Simulation summary

crystal	space group	functional	remark	result
ZnAl<sub>2</sub>SnN<sub>4</sub>	Pm, No. 6	PET-MAD-S 1.6+D3(BJ) (machine-learned potential)	-	shear modulus (Hill average) 93.98 GPa; Young's modulus (Hill average) 240.1 GPa; Poisson's ratio (Hill average) 0.278; longitudinal speed of sound in a polycrystal 7.677 km/s; transverse speed of sound in a polycrystal 4.260 km/s; elastic Debye temperature 620.7 K
Zn<sub>3</sub>SeTe<sub>2</sub>	Cc, No. 9	Stillinger-Weber (force field)	-	shear modulus (Hill average) 28.35 GPa; Young's modulus (Hill average) 74.85 GPa; Poisson's ratio (Hill average) 0.320; longitudinal speed of sound in a polycrystal 4.392 km/s; transverse speed of sound in a polycrystal 2.260 km/s; elastic Debye temperature 252.9 K
AuIn<sub>3</sub>Sb<sub>2</sub>Te<sub>2</sub>	P-4m2, No. 115	SevenNet-0 (machine-learned potential)	-	shear modulus (Hill average) 9.43 GPa; Young's modulus (Hill average) 26.07 GPa; elastic constant C11 52.17 GPa; elastic constant C12 26.66 GPa; elastic constant C13 32.19 GPa; elastic constant C33 45.64 GPa
ordered Mg<sub>0.25</sub>Zn<sub>0.75</sub>Se<sub>0.25</sub>S<sub>0.5</sub>Te<sub>0.25</sub>	Amm2, No. 38	DFT-PBEsol	-	shear modulus (Hill average) 24.69 GPa; Young's modulus (Hill average) 65.28 GPa; highest zone-centre vibration of the computed cell 313.1 cm⁻¹; energy of mixing from MgZn3Se3Te and MgZn3S3Te in the Amm2 structure 10.79 meV/atom; Poisson's ratio (Hill average) 0.322; longitudinal speed of sound in a polycrystal 4.600 km/s
RbAlGeBr<sub>6</sub>	P312, No. 149	PET-OMat-S (machine-learned potential)	-	shear modulus (Hill average) 5.28 GPa; Young's modulus (Hill average) 14.03 GPa; elastic constant C11 26.55 GPa; elastic constant C12 16.24 GPa; elastic constant C13 7.15 GPa; elastic constant C33 16.43 GPa
Ta<sub>2</sub>CoAl<sub>3</sub>	R-3m, No. 166	EAM (force field)	doubtful: it relaxed to a cell whose proportions differ from the given one's by over 8%	shear modulus (Hill average) 36.53 GPa; Young's modulus (Hill average) 99.96 GPa; elastic constant C11 169.3 GPa; elastic constant C12 99.46 GPa; elastic constant C13 100.8 GPa; elastic constant C33 201.1 GPa
HfCu3S4	I-42m	PET-MAD-S 1.6 (machine-learned potential)	-	shear modulus (Hill average) 17.30 GPa; Young's modulus (Hill average) 48.51 GPa; elastic constant C11 98.26 GPa; elastic constant C12 76.01 GPa; elastic constant C13 74.30 GPa; elastic constant C33 96.36 GPa
CsRbH4N2	Pm	PET-OMAD-S (machine-learned potential)	-	shear modulus (Hill average) 8.79 GPa; Young's modulus (Hill average) 21.37 GPa; Poisson's ratio (Hill average) 0.215; longitudinal speed of sound in a polycrystal 2.722 km/s; transverse speed of sound in a polycrystal 1.640 km/s; elastic Debye temperature 214.7 K